Calculated properties

Within rev-vdW-DF2, Mo(cyclo[C(CH<sub>2</sub>)CHCHCHCHCH])/Mo(110) is found to have a nearest-neighbour distance from adsorbate Mo to surface Mo of 2.40 angstrom, a shortest C–Mo bond length between adsorbate and surface of 2.15 angstrom, a longest C-C bond length in the adsorbate of 1.48 angstrom, an intra-adsorbate Mo–C bond length of 2.48 angstrom and an intra-adsorbate Mo–H bond length of 2.14 angstrom.